Computed values

formula & symmetry & system & theory & remark & isotropic ¹⁴N hyperfine coupling a [MHz] & axial ¹⁴N hyperfine coupling b (A∥ = a + 2b) [MHz] & quadrupole coupling eQVzz/h of ¹⁴N [MHz] & net spin on the atom (in its Voronoi cell) [electrons] \\
\hline
wurtzite AlN & P63mc & Ge on Al's site next to Zr on Al's site, charge +1, spin 1/2, about Cs symmetry, nucleus: N with 3 Al at 1.84 to 1.88 Å and 1 Zr at 2.14 Å, 2.14 Å from the atom with the most spin & PBEsol on HSE06 geometries & this charge is never the stable one & 1.91 & 1.92 & -0.49 & 0.052 \\